{"formula": "C15 ZrFe2", "sg": "Fd-3m", "case": "-1.5% uniaxial strain along [110]", "xc": "EAM (force field)", "strain energy E_s [meV per atom]": 2.643, "uniaxial stress (+ tensile, − compressive) [GPa]": -4.129}
{"formula": "Li3Cd", "sg": "Fm-3m", "case": "+1.5% uniaxial strain along [111]", "xc": "PBEsol", "strain energy E_s [meV per atom]": 0.317, "uniaxial stress (+ tensile, − compressive) [GPa]": 0.566}
{"formula": "Si2GeSn", "sg": "P-4m2", "case": "+1.2% biaxial strain in the (001) plane", "xc": "PET-OMat-S (machine-learned potential)", "strain energy E_s [meV per atom]": 2.350, "mean in-plane normal stress in the tension-positive convention [GPa]": 1.250}
{"formula": "MoW3Te8", "sg": "Imm2", "case": "-0.75% uniaxial strain along [001]", "xc": "rev-vdW-DF2", "strain energy E_s [meV per atom]": 0.588, "uniaxial stress (+ tensile, − compressive) [GPa]": -0.953}
{"formula": "Pd2Au", "sg": "Immm", "case": "+2.25% shear strain between [100] and [010]", "xc": "EAM (force field)", "strain energy E_s [meV per atom]": 1.396, "shearing stress [GPa]": 1.289}
{"formula": "KLaTi2O6", "sg": "I-42m", "case": "+1% uniaxial strain along [001]", "xc": "PBEsol+U", "strain energy E_s [meV per atom]": 0.950, "uniaxial stress (+ tensile, − compressive) [GPa]": 2.538}
{"formula": "Zn4SnSiO8", "sg": "I-4", "case": "-1.5% biaxial strain in the (110) plane, other dimensions held", "xc": "rigid-ion Morse (force field)", "strain energy E_s [meV per atom]": 5.053, "mean in-plane normal stress in the tension-positive convention [GPa]": -4.480}
{"formula": "NaBaBi", "sg": "P-62m", "case": "+1.5% biaxial strain in the (0001) plane", "xc": "SevenNet-0 (machine-learned potential)", "strain energy E_s [meV per atom]": 1.845, "mean in-plane normal stress in the tension-positive convention [GPa]": 0.493}
{"formula": "Nb2MoRu9", "sg": "P4/mmm", "case": "-1.5% biaxial strain in the (110) plane", "xc": "PET-OMat-S (machine-learned potential)", "strain energy E_s [meV per atom]": 10.68, "mean in-plane normal stress in the tension-positive convention [GPa]": -8.012}
{"formula": "CaF2-type CoSi2", "case": "+1% uniaxial strain along [111], other dimensions held", "xc": "GFN1-xTB (tight binding)", "strain energy E_s [meV per atom]": 1.012, "uniaxial stress (+ tensile, − compressive) [GPa]": 2.320}
{"formula": "Cd4SnSiO8", "sg": "I-4", "case": "+1.5% uniaxial strain along [001]", "xc": "PBE", "strain energy E_s [meV per atom]": 0.510, "uniaxial stress (+ tensile, − compressive) [GPa]": 0.738}
{"formula": "ScCdInO4", "sg": "Imma", "case": "+3% uniaxial strain along [100], other dimensions held", "xc": "MACE-MPA-0 (machine-learned potential)", "strain energy E_s [meV per atom]": 8.056, "uniaxial stress (+ tensile, − compressive) [GPa]": 6.008}
{"formula": "InGaAl4P6", "sg": "C222", "case": "+1.5% uniaxial strain along [010]", "xc": "SevenNet-l3i5 (machine-learned potential)", "strain energy E_s [meV per atom]": 1.069, "uniaxial stress (+ tensile, − compressive) [GPa]": 1.068}
{"formula": "In2GaAlSbAs3", "sg": "Cm", "case": "-4.5% uniaxial strain along [100]", "xc": "PET-OMat-S (machine-learned potential)", "strain energy E_s [meV per atom]": 15.93, "uniaxial stress (+ tensile, − compressive) [GPa]": -3.982}
{"formula": "hexagonal BN", "case": "+1% uniaxial strain along [11-20]", "xc": "rev-vdW-DF2", "strain energy E_s [meV per atom]": 2.273, "uniaxial stress (+ tensile, − compressive) [GPa]": 8.141}
{"formula": "WMo3Te8", "sg": "P-6m2", "case": "-3% uniaxial strain along [11-20], other dimensions held", "xc": "LDA", "strain energy E_s [meV per atom]": 10.77, "uniaxial stress (+ tensile, − compressive) [GPa]": -4.965}